Relaxed structures from a DFT study of P substituting for Si at the coincidence interface of C54 TiSi2(001) with Ta-terminated WC-type TaN(0001)

They can include metastable forms and reference structures, such as a clean host or a free molecule. Learned potentials proposed many of the starting structures, and made any amorphous part.

A periodic cell (N57PSi83Ta76Ti42), relaxed in r2SCAN with the first 59 atoms held:
259
Lattice="11.873 4.1324 0 2.3153 12.3972 0 0.4343 0.3208 24.1686" pbc="T T T"
Si 9.677 5.184 0.043
Si 1.862 6.778 0.019
Si 11.534 9.243 0.044
Si 6.886 9.517 0.03
Si 9.254 13.651 0
Si 4.654 2.365 0.056
Si 4.646 5.151 0.074
Si 6.914 6.719 0.055
Si 11.966 6.687 0.053
Ti 7.105 4.066 0.214
Ti 4.449 7.797 0.209
Si 2.211 9.549 0.192
Ti 6.93 12.13 0.25
Si 11.642 14.684 0.176
Ti 2.358 3.856 0.275
Ti 9.185 8.05 0.252
Ti 11.47 12.011 0.262
Ti 2.332 12.211 0.251
Si 2.337 1.17 0.476
Si 9.191 10.695 0.472
N 4.454 2.196 20.539
N 1.575 2.393 20.547
N 8.96 4.377 20.502
N 6.085 4.59 20.497
N 3.201 4.788 20.518
N 10.556 6.762 20.51
N 7.686 6.989 20.485
N 4.837 7.207 20.481
N 1.982 7.398 20.511
N 12.201 9.172 20.499
N 9.325 9.377 20.541
N 6.466 9.595 20.469
N 3.54 9.807 20.475
N 8.063 11.978 20.526
N 5.159 12.203 20.525
N 12.563 14.166 20.527
N 9.671 14.342 20.477
N 14.159 16.542 20.509
N 10.945 11.767 20.552
Ta 7.452 3.585 21.884
Ta 4.952 8.907 21.865
Ta 6.556 11.261 21.943
Ta 8.157 13.649 21.947
Ta 4.6 3.892 22.011
Ta 1.677 4.059 21.974
Ta 11.893 5.793 21.985
Ta 8.993 6.063 21.969
Ta 6.201 6.26 21.992
Ta 3.402 6.442 21.974
Ta 10.73 8.451 21.969
Ta 7.803 8.623 21.984
Ta 2.095 9.028 22.011
Ta 12.369 10.837 21.98
Ta 3.634 11.432 21.972
Ta 11.091 13.462 21.982
Ta 12.641 15.888 22.016
Ta 2.965 1.464 22.104
Ta 9.436 11.041 22.095
Si 5.025 10.939 24.163
Ti 3.36 5.926 2.219
Ti 8.182 5.935 2.209
Si 8.248 3.187 2.304
Si 5.749 4.528 2.291
Si 10.54 4.51 2.309
Si 0.973 4.557 2.294
Si 5.795 7.329 2.29
Si 10.565 7.309 2.267
Si 3.291 8.666 2.298
Ti 5.723 10.053 2.289
Si 12.857 11.48 2.323
Ti 8.13 14.205 2.313
Ti 1.026 1.828 2.396
Si 3.486 3.162 2.386
Si 8.052 8.703 2.363
Ti 10.511 10.035 2.394
Si 3.422 11.457 2.381
Si 8.099 11.477 2.423
Si 5.762 12.793 2.427
Si 10.433 12.803 2.406
Ti 12.865 14.196 2.371
Si 8.129 4.551 4.419
Ti 10.541 5.928 4.432
Si 3.418 7.302 4.427
Si 8.19 7.304 4.429
Si 5.703 8.645 4.439
Si 1.011 0.405 4.482
Ti 3.417 1.809 4.523
Si 1.069 3.223 4.504
Si 5.836 3.214 4.478
Si 3.355 4.555 4.458
Ti 5.77 5.924 4.453
Si 10.475 8.635 4.489
Ti 3.365 10.036 4.466
Ti 8.116 10.053 4.497
Ti 12.878 10.058 4.466
Si 5.76 11.419 4.478
Si 10.512 11.45 4.496
Si 8.079 12.837 4.507
Si 12.836 12.805 4.48
Ti 10.483 14.227 4.488
Si 12.885 15.588 4.48
Si 2.169 2.495 6.648
Si 6.928 2.486 6.646
Ti 4.584 3.864 6.626
Ti 9.345 3.866 6.606
Si 2.231 5.235 6.636
Si 7.005 5.222 6.598
Si 11.759 5.289 6.584
Si 4.479 6.566 6.58
Si 9.309 6.558 6.551
Ti 2.184 7.963 6.589
Ti 6.938 7.964 6.584
Ti 11.695 7.997 6.633
Si 4.591 9.341 6.574
Si 9.344 9.378 6.597
Si 2.155 10.734 6.578
Si 11.658 10.732 6.594
Si 6.905 10.778 6.583
Ti 4.558 12.132 6.578
Ti 9.308 12.153 6.611
Si 6.972 13.54 6.639
Si 11.706 13.515 6.588
P 6.857 6.583 8.623
Si 4.584 10.709 8.646
Si 2.306 1.093 8.712
Ti 9.283 7.934 8.676
Si 2.238 9.38 8.678
Si 6.93 9.453 8.651
Si 9.249 10.733 8.69
Ti 11.684 12.13 8.703
Si 11.673 14.844 8.748
Ti 14.043 16.282 8.68
Si 4.574 2.463 8.795
Ti 7 3.893 8.842
Si 9.438 5.197 8.808
Si 4.595 5.254 8.766
Si 2.108 6.605 8.77
Si 11.663 6.621 8.798
Ti 4.594 7.956 8.769
Si 11.666 9.415 8.763
Ti 6.952 12.138 8.778
Si 9.381 13.527 8.774
Ti 2.172 3.863 8.864
Si 8.017 8.679 10.604
Si 3.486 11.488 10.598
Ti 7.948 6.045 10.73
Ti 1.182 1.792 10.813
Ti 10.3 9.959 10.827
Ti 5.749 10.064 10.827
Ti 13.023 14.277 10.811
Ti 3.28 5.733 10.85
Si 12.896 11.616 10.888
Si 10.459 12.636 10.89
Ti 8.255 14.402 10.866
Si 3.468 3.087 11
Si 8.51 3.15 11.027
Si 5.73 4.64 11.017
Si 10.838 4.595 11.036
Si 10.325 7.183 11.02
Si 5.791 12.698 11.026
Si 5.637 7.48 11.093
Si 3.397 8.591 11.052
Si 12.553 8.827 11.058
Si 8.075 11.576 11.086
Ta 7.818 8.656 13.145
Ta 3.66 11.473 13.14
Ta 2.985 1.504 13.239
Ta 9.106 6.052 13.243
Ta 6.192 6.232 13.249
Ta 12.355 10.761 13.234
Ta 11.025 13.492 13.224
Ta 7.38 3.668 13.265
Ta 4.585 3.871 13.25
Ta 1.783 4.047 13.274
Ta 11.933 5.801 13.273
Ta 10.748 8.441 13.26
Ta 4.936 8.88 13.301
Ta 2.016 9.037 13.262
Ta 9.474 11.072 13.267
Ta 6.538 11.263 13.302
Ta 12.594 15.793 13.258
Ta 3.337 6.514 13.368
Ta 8.149 13.592 13.362
N 1.584 2.397 14.733
N 8.941 4.369 14.723
N 6.068 4.595 14.749
N 10.578 6.777 14.736
N 7.712 6.985 14.687
N 12.237 9.133 14.735
N 9.329 9.377 14.69
N 6.447 9.59 14.715
N 3.54 9.816 14.713
N 10.949 11.771 14.716
N 5.153 12.206 14.708
N 12.544 14.148 14.729
N 9.659 14.379 14.737
N 14.147 16.532 14.697
N 4.466 2.198 14.751
N 3.219 4.814 14.761
N 4.85 7.205 14.761
N 1.924 7.412 14.761
N 8.056 11.952 14.769
Ta 7.828 8.648 16.141
Ta 3.663 11.476 16.144
Ta 2.965 1.465 16.175
Ta 7.466 3.644 16.166
Ta 4.583 3.859 16.183
Ta 1.709 4.071 16.18
Ta 11.958 5.816 16.166
Ta 9.082 6.04 16.155
Ta 6.21 6.261 16.166
Ta 3.326 6.473 16.189
Ta 10.704 8.428 16.165
Ta 4.941 8.87 16.166
Ta 2.054 9.084 16.169
Ta 12.317 10.82 16.172
Ta 9.44 11.033 16.174
Ta 6.552 11.255 16.172
Ta 11.048 13.427 16.166
Ta 8.165 13.644 16.189
Ta 12.655 15.824 16.161
N 4.462 2.19 17.635
N 1.586 2.405 17.631
N 8.966 4.37 17.611
N 6.085 4.586 17.619
N 3.205 4.799 17.632
N 10.581 6.762 17.617
N 7.707 6.985 17.609
N 4.827 7.199 17.616
N 1.942 7.414 17.627
N 12.201 9.152 17.624
N 9.322 9.373 17.617
N 6.446 9.591 17.608
N 3.552 9.814 17.607
N 10.937 11.761 17.625
N 8.057 11.975 17.628
N 5.163 12.202 17.619
N 12.548 14.156 17.619
N 9.669 14.368 17.622
N 14.159 16.547 17.613
Ta 4.942 8.868 19.047
Ta 2.963 1.466 19.098
Ta 7.467 3.64 19.057
Ta 4.583 3.855 19.082
Ta 1.703 4.074 19.083
Ta 11.955 5.818 19.077
Ta 9.082 6.038 19.063
Ta 6.203 6.254 19.06
Ta 3.327 6.465 19.075
Ta 10.699 8.432 19.074
Ta 7.826 8.654 19.058
Ta 2.058 9.083 19.072
Ta 12.321 10.82 19.079
Ta 9.443 11.038 19.095
Ta 6.555 11.26 19.067
Ta 3.668 11.477 19.063
Ta 11.054 13.424 19.075
Ta 8.167 13.642 19.076
Ta 12.661 15.821 19.072

A periodic cell (N57PSi83Ta76Ti42), relaxed in r2SCAN with the first 59 atoms held:
259
Lattice="11.873 4.1324 0 2.3153 12.3972 0 0.4343 0.3208 24.1686" pbc="T T T"
Si 9.677 5.184 0.043
Si 1.862 6.778 0.019
Si 11.534 9.243 0.044
Si 6.886 9.517 0.03
Si 9.254 13.651 0
Si 4.654 2.365 0.056
Si 4.646 5.151 0.074
Si 6.914 6.719 0.055
Si 11.966 6.687 0.053
Ti 7.105 4.066 0.214
Ti 4.449 7.797 0.209
Si 2.211 9.549 0.192
Ti 6.93 12.13 0.25
Si 11.642 14.684 0.176
Ti 2.358 3.856 0.275
Ti 9.185 8.05 0.252
Ti 11.47 12.011 0.262
Ti 2.332 12.211 0.251
Si 2.337 1.17 0.476
Si 9.191 10.695 0.472
N 4.454 2.196 20.539
N 1.575 2.393 20.547
N 8.96 4.377 20.502
N 6.085 4.59 20.497
N 3.201 4.788 20.518
N 10.556 6.762 20.51
N 7.686 6.989 20.485
N 4.837 7.207 20.481
N 1.982 7.398 20.511
N 12.201 9.172 20.499
N 9.325 9.377 20.541
N 6.466 9.595 20.469
N 3.54 9.807 20.475
N 8.063 11.978 20.526
N 5.159 12.203 20.525
N 12.563 14.166 20.527
N 9.671 14.342 20.477
N 14.159 16.542 20.509
N 10.945 11.767 20.552
Ta 7.452 3.585 21.884
Ta 4.952 8.907 21.865
Ta 6.556 11.261 21.943
Ta 8.157 13.649 21.947
Ta 4.6 3.892 22.011
Ta 1.677 4.059 21.974
Ta 11.893 5.793 21.985
Ta 8.993 6.063 21.969
Ta 6.201 6.26 21.992
Ta 3.402 6.442 21.974
Ta 10.73 8.451 21.969
Ta 7.803 8.623 21.984
Ta 2.095 9.028 22.011
Ta 12.369 10.837 21.98
Ta 3.634 11.432 21.972
Ta 11.091 13.462 21.982
Ta 12.641 15.888 22.016
Ta 2.965 1.464 22.104
Ta 9.436 11.041 22.095
Si 5.025 10.939 24.163
Ti 3.36 5.926 2.219
Ti 8.182 5.933 2.211
Si 8.25 3.188 2.306
Si 5.75 4.526 2.289
Si 10.541 4.513 2.311
Si 0.975 4.556 2.29
Si 5.796 7.331 2.286
Si 10.566 7.306 2.266
Si 3.295 8.665 2.298
Ti 5.724 10.058 2.286
Si 12.858 11.483 2.322
Ti 8.133 14.202 2.315
Ti 1.027 1.828 2.396
Si 3.487 3.16 2.387
Si 8.056 8.706 2.362
Ti 10.513 10.039 2.392
Si 3.424 11.459 2.38
Si 8.101 11.48 2.424
Si 5.763 12.797 2.428
Si 10.435 12.804 2.408
Ti 12.867 14.198 2.372
Si 8.123 4.555 4.434
Ti 5.774 5.925 4.444
Ti 10.541 5.931 4.438
Si 3.426 7.296 4.429
Si 8.194 7.303 4.426
Si 5.705 8.649 4.427
Si 1.013 0.406 4.482
Ti 3.423 1.806 4.531
Si 1.074 3.223 4.502
Si 5.837 3.211 4.477
Si 3.365 4.555 4.458
Si 10.491 8.628 4.468
Ti 3.366 10.038 4.463
Ti 8.119 10.055 4.498
Ti 12.889 10.058 4.455
Si 5.765 11.426 4.476
Si 10.519 11.453 4.499
Si 8.084 12.835 4.518
Si 12.843 12.807 4.482
Ti 10.489 14.226 4.489
Si 12.886 15.591 4.481
Si 6.933 2.506 6.636
Ti 4.587 3.86 6.626
Ti 9.354 3.869 6.61
Si 2.244 5.237 6.63
Si 7.003 5.244 6.609
Si 11.76 5.29 6.582
Si 4.528 6.581 6.595
Si 9.288 6.561 6.576
Ti 2.199 7.968 6.584
Ti 6.947 7.989 6.551
Ti 11.691 7.996 6.625
Si 4.596 9.349 6.568
Si 9.364 9.37 6.571
Si 2.16 10.736 6.576
Si 6.873 10.75 6.578
Si 11.696 10.726 6.572
Ti 4.559 12.134 6.58
Ti 9.316 12.139 6.643
Si 11.713 13.514 6.594
Si 2.169 2.495 6.65
Si 6.979 13.532 6.654
P 9.245 10.712 8.623
Si 2.308 1.087 8.714
Si 6.869 6.631 8.686
Ti 9.336 7.99 8.673
Si 2.232 9.385 8.673
Si 6.923 9.388 8.657
Si 4.587 10.708 8.653
Ti 11.641 12.105 8.696
Si 11.686 14.85 8.749
Ti 14.039 16.285 8.677
Si 4.573 2.469 8.8
Si 9.39 5.234 8.79
Si 4.621 5.271 8.772
Si 2.115 6.611 8.758
Si 11.669 6.614 8.789
Ti 4.538 7.984 8.767
Si 11.74 9.393 8.757
Ti 7.003 12.1 8.787
Si 9.401 13.589 8.783
Ti 2.184 3.864 8.865
Ti 7.002 3.879 8.852
Si 8.007 8.579 10.614
Si 3.474 11.494 10.6
Ti 10.261 9.973 10.744
Ti 1.174 1.785 10.81
Ti 8.003 5.968 10.803
Ti 5.772 10.063 10.828
Ti 13.036 14.286 10.812
Ti 3.261 5.731 10.853
Si 12.894 11.626 10.878
Si 10.442 12.632 10.903
Ti 8.24 14.409 10.871
Si 3.46 3.082 11.005
Si 8.498 3.106 11.028
Si 10.782 4.627 11.023
Si 5.724 4.653 11.013
Si 10.343 7.182 11.017
Si 5.7 7.444 11.03
Si 5.745 12.687 11.018
Si 3.41 8.556 11.064
Si 12.524 8.843 11.067
Si 8.042 11.668 11.149
Ta 3.663 11.471 13.139
Ta 2.981 1.505 13.241
Ta 6.184 6.229 13.248
Ta 7.814 8.649 13.153
Ta 12.346 10.767 13.228
Ta 11.026 13.495 13.225
Ta 7.375 3.669 13.267
Ta 4.583 3.866 13.251
Ta 1.777 4.049 13.269
Ta 11.933 5.803 13.275
Ta 9.113 6.062 13.263
Ta 10.745 8.449 13.257
Ta 4.939 8.868 13.291
Ta 2.02 9.039 13.26
Ta 9.479 11.066 13.259
Ta 6.53 11.258 13.31
Ta 12.592 15.798 13.254
Ta 3.332 6.51 13.372
Ta 8.147 13.587 13.363
N 1.584 2.399 14.733
N 8.94 4.371 14.724
N 6.066 4.594 14.75
N 10.582 6.783 14.741
N 7.707 6.984 14.693
N 12.236 9.136 14.732
N 9.327 9.377 14.692
N 6.445 9.586 14.717
N 3.543 9.814 14.709
N 10.946 11.772 14.715
N 5.151 12.207 14.712
N 12.545 14.15 14.726
N 9.659 14.38 14.738
N 14.146 16.534 14.694
N 4.465 2.196 14.752
N 3.215 4.811 14.76
N 4.846 7.202 14.762
N 1.922 7.413 14.76
N 8.056 11.95 14.768
Ta 7.827 8.648 16.143
Ta 3.663 11.475 16.144
Ta 2.964 1.465 16.176
Ta 7.465 3.644 16.167
Ta 4.582 3.858 16.184
Ta 1.708 4.071 16.179
Ta 11.958 5.817 16.167
Ta 9.082 6.041 16.159
Ta 6.208 6.261 16.168
Ta 3.324 6.472 16.19
Ta 10.703 8.43 16.165
Ta 4.94 8.869 16.164
Ta 2.053 9.084 16.168
Ta 12.315 10.821 16.171
Ta 9.439 11.033 16.173
Ta 6.551 11.254 16.174
Ta 11.047 13.427 16.166
Ta 8.165 13.644 16.19
Ta 12.655 15.824 16.16
N 4.462 2.189 17.636
N 1.586 2.405 17.632
N 8.966 4.37 17.612
N 6.084 4.586 17.619
N 3.204 4.799 17.632
N 10.581 6.763 17.618
N 7.705 6.985 17.61
N 4.826 7.199 17.616
N 1.94 7.415 17.626
N 12.2 9.153 17.624
N 9.322 9.374 17.618
N 6.444 9.591 17.608
N 3.552 9.813 17.606
N 10.936 11.761 17.625
N 8.056 11.975 17.629
N 5.163 12.202 17.62
N 12.548 14.156 17.618
N 9.669 14.368 17.622
N 14.158 16.547 17.613
Ta 4.941 8.868 19.046
Ta 2.963 1.466 19.098
Ta 7.467 3.639 19.057
Ta 4.583 3.855 19.082
Ta 1.702 4.074 19.083
Ta 11.955 5.818 19.077
Ta 9.081 6.038 19.064
Ta 6.202 6.253 19.06
Ta 3.326 6.465 19.075
Ta 10.698 8.433 19.074
Ta 7.826 8.654 19.059
Ta 2.058 9.083 19.071
Ta 12.32 10.821 19.078
Ta 9.443 11.038 19.095
Ta 6.555 11.26 19.067
Ta 3.667 11.477 19.062
Ta 11.054 13.424 19.074
Ta 8.167 13.642 19.076
Ta 12.661 15.821 19.071

A periodic cell (N57PSi83Ta76Ti42), relaxed in r2SCAN with the first 59 atoms held:
259
Lattice="11.873 4.1324 0 2.3153 12.3972 0 0.4343 0.3208 24.1686" pbc="T T T"
Si 9.677 5.184 0.043
Si 1.862 6.778 0.019
Si 11.534 9.243 0.044
Si 6.886 9.517 0.03
Si 9.254 13.651 0
Si 4.654 2.365 0.056
Si 4.646 5.151 0.074
Si 6.914 6.719 0.055
Si 11.966 6.687 0.053
Ti 7.105 4.066 0.214
Ti 4.449 7.797 0.209
Si 2.211 9.549 0.192
Ti 6.93 12.13 0.25
Si 11.642 14.684 0.176
Ti 2.358 3.856 0.275
Ti 9.185 8.05 0.252
Ti 11.47 12.011 0.262
Ti 2.332 12.211 0.251
Si 2.337 1.17 0.476
Si 9.191 10.695 0.472
N 4.454 2.196 20.539
N 1.575 2.393 20.547
N 8.96 4.377 20.502
N 6.085 4.59 20.497
N 3.201 4.788 20.518
N 10.556 6.762 20.51
N 7.686 6.989 20.485
N 4.837 7.207 20.481
N 1.982 7.398 20.511
N 12.201 9.172 20.499
N 9.325 9.377 20.541
N 6.466 9.595 20.469
N 3.54 9.807 20.475
N 8.063 11.978 20.526
N 5.159 12.203 20.525
N 12.563 14.166 20.527
N 9.671 14.342 20.477
N 14.159 16.542 20.509
N 10.945 11.767 20.552
Ta 7.452 3.585 21.884
Ta 4.952 8.907 21.865
Ta 6.556 11.261 21.943
Ta 8.157 13.649 21.947
Ta 4.6 3.892 22.011
Ta 1.677 4.059 21.974
Ta 11.893 5.793 21.985
Ta 8.993 6.063 21.969
Ta 6.201 6.26 21.992
Ta 3.402 6.442 21.974
Ta 10.73 8.451 21.969
Ta 7.803 8.623 21.984
Ta 2.095 9.028 22.011
Ta 12.369 10.837 21.98
Ta 3.634 11.432 21.972
Ta 11.091 13.462 21.982
Ta 12.641 15.888 22.016
Ta 2.965 1.464 22.104
Ta 9.436 11.041 22.095
Si 5.025 10.939 24.163
Ti 3.358 5.927 2.218
Ti 8.18 5.929 2.208
Si 8.248 3.188 2.308
Si 5.746 4.524 2.288
Si 10.537 4.511 2.313
Si 0.972 4.557 2.293
Si 5.792 7.332 2.284
Si 10.562 7.307 2.268
Si 3.291 8.666 2.299
Ti 5.721 10.057 2.284
Si 12.855 11.481 2.323
Ti 8.129 14.203 2.313
Ti 1.024 1.828 2.396
Si 3.485 3.161 2.387
Si 8.051 8.707 2.357
Ti 10.509 10.035 2.394
Si 3.421 11.457 2.38
Si 8.098 11.478 2.423
Si 5.76 12.794 2.428
Si 10.432 12.804 2.406
Ti 12.863 14.199 2.376
Si 8.112 4.551 4.441
Ti 5.762 5.925 4.439
Ti 10.535 5.929 4.439
Si 3.414 7.299 4.43
Si 8.177 7.304 4.407
Si 5.695 8.65 4.423
Si 1.006 0.401 4.478
Ti 3.413 1.808 4.526
Si 1.065 3.226 4.504
Si 5.831 3.211 4.479
Si 3.351 4.557 4.458
Si 10.471 8.632 4.489
Ti 3.354 10.041 4.466
Ti 8.111 10.052 4.496
Ti 12.876 10.058 4.464
Si 5.76 11.418 4.477
Si 10.508 11.45 4.496
Si 8.075 12.836 4.51
Si 12.836 12.806 4.482
Ti 10.476 14.227 4.49
Si 12.873 15.595 4.494
Si 9.273 6.582 6.545
Ti 6.939 7.985 6.538
Si 2.163 2.496 6.65
Si 6.929 2.5 6.648
Ti 4.575 3.861 6.624
Si 2.228 5.238 6.635
Si 6.973 5.254 6.594
Si 11.784 5.296 6.575
Si 4.512 6.579 6.592
Ti 2.185 7.968 6.589
Ti 11.685 7.99 6.637
Si 4.587 9.346 6.559
Si 9.346 9.384 6.598
Si 2.154 10.746 6.588
Si 11.658 10.729 6.593
Si 6.904 10.767 6.589
Ti 4.56 12.138 6.575
Ti 9.305 12.15 6.613
Si 6.97 13.54 6.642
Si 11.704 13.505 6.584
Ti 9.342 3.884 6.653
Si 6.92 9.396 8.642
Si 4.598 10.703 8.632
Si 2.304 1.087 8.712
P 9.381 5.249 8.746
Si 6.807 6.658 8.68
Ti 9.332 7.923 8.675
Si 2.234 9.387 8.677
Si 9.247 10.724 8.691
Ti 11.68 12.123 8.703
Ti 13.983 16.309 8.69
Si 4.581 2.471 8.796
Ti 7.044 3.892 8.849
Si 4.614 5.261 8.767
Si 2.107 6.601 8.77
Si 11.692 6.63 8.803
Ti 4.531 7.987 8.765
Si 11.677 9.417 8.763
Ti 6.952 12.13 8.781
Si 9.375 13.52 8.775
Si 11.673 14.787 8.757
Ti 2.187 3.868 8.862
Si 8.025 8.614 10.591
Si 3.504 11.494 10.571
Ti 8.041 5.963 10.737
Ti 1.186 1.793 10.815
Ti 10.293 9.938 10.826
Ti 5.756 10.059 10.818
Ti 13.05 14.291 10.817
Ti 3.29 5.734 10.855
Si 12.904 11.63 10.894
Si 10.437 12.608 10.895
Ti 8.239 14.387 10.867
Si 3.467 3.089 11.002
Si 5.756 4.649 11.006
Si 10.387 7.16 11.042
Si 5.709 7.442 11.019
Si 5.785 12.695 11.027
Si 10.883 4.583 11.092
Si 3.416 8.561 11.067
Si 12.564 8.836 11.056
Si 8.069 11.573 11.088
Si 10.793 15.397 11.05
Ta 7.826 8.652 13.14
Ta 3.658 11.473 13.125
Ta 2.989 1.503 13.24
Ta 4.592 3.87 13.247
Ta 6.193 6.232 13.24
Ta 12.357 10.761 13.235
Ta 11.027 13.488 13.224
Ta 7.382 3.672 13.266
Ta 1.788 4.047 13.276
Ta 11.945 5.806 13.287
Ta 9.118 6.053 13.254
Ta 10.754 8.443 13.267
Ta 4.943 8.868 13.287
Ta 2.021 9.033 13.262
Ta 9.479 11.07 13.267
Ta 6.539 11.257 13.298
Ta 12.587 15.789 13.266
Ta 3.336 6.509 13.374
Ta 8.149 13.588 13.364
N 1.589 2.397 14.737
N 8.942 4.371 14.726
N 6.07 4.596 14.747
N 10.585 6.778 14.744
N 7.714 6.985 14.686
N 12.241 9.134 14.739
N 9.332 9.376 14.691
N 6.45 9.587 14.71
N 3.546 9.813 14.704
N 10.95 11.77 14.718
N 5.154 12.203 14.704
N 12.547 14.144 14.729
N 9.663 14.379 14.735
N 14.148 16.53 14.696
N 4.469 2.197 14.751
N 3.222 4.81 14.762
N 4.852 7.201 14.757
N 1.925 7.411 14.764
N 8.058 11.948 14.768
Ta 7.83 8.648 16.139
Ta 3.666 11.474 16.14
Ta 2.967 1.463 16.175
Ta 7.467 3.643 16.166
Ta 4.585 3.858 16.183
Ta 1.712 4.07 16.182
Ta 11.961 5.814 16.17
Ta 9.084 6.041 16.158
Ta 6.212 6.261 16.164
Ta 3.328 6.472 16.19
Ta 10.706 8.428 16.168
Ta 4.943 8.869 16.16
Ta 2.057 9.083 16.169
Ta 12.318 10.819 16.174
Ta 9.441 11.032 16.174
Ta 6.553 11.253 16.17
Ta 11.05 13.425 16.167
Ta 8.167 13.643 16.189
Ta 12.658 15.822 16.163
N 4.464 2.189 17.635
N 1.588 2.404 17.633
N 8.967 4.369 17.613
N 6.086 4.586 17.618
N 3.207 4.798 17.633
N 10.582 6.762 17.619
N 7.707 6.985 17.609
N 4.829 7.199 17.615
N 1.943 7.414 17.627
N 12.202 9.152 17.626
N 9.323 9.373 17.618
N 6.446 9.59 17.606
N 3.554 9.813 17.605
N 10.938 11.76 17.625
N 8.058 11.974 17.628
N 5.165 12.2 17.618
N 12.55 14.155 17.619
N 9.67 14.368 17.622
N 14.161 16.545 17.613
Ta 4.943 8.868 19.045
Ta 2.964 1.465 19.098
Ta 7.467 3.639 19.057
Ta 4.584 3.855 19.082
Ta 1.704 4.073 19.084
Ta 11.956 5.817 19.078
Ta 9.082 6.038 19.064
Ta 6.203 6.253 19.059
Ta 3.328 6.465 19.075
Ta 10.699 8.432 19.075
Ta 7.826 8.654 19.058
Ta 2.059 9.082 19.071
Ta 12.321 10.82 19.079
Ta 9.443 11.038 19.095
Ta 6.556 11.259 19.066
Ta 3.669 11.477 19.062
Ta 11.055 13.424 19.075
Ta 8.168 13.642 19.076
Ta 12.662 15.821 19.072
